Calculated properties

Crystal, Case, Method, Remark, O Bader charge (ground state) [e], "Bader charge on O in the core-hole state, including the charge of the hole [e]"
"hydroxylated monoclinic HfO2(-111), with 2.3 terminal OH and 2.3 bridging OH per nm²", "surface O atom (bonded to 2 H and Hf; 0.2 Å above the adsorbate-free surface's top heavy atom) beside intact adsorbed HfI4, coverage 0.76 per nm²", r²SCAN on r²SCAN+rVV10 geometries, "at best metastable, as a reacted form is lower; a bond of the surface opens", -1.31, -0.88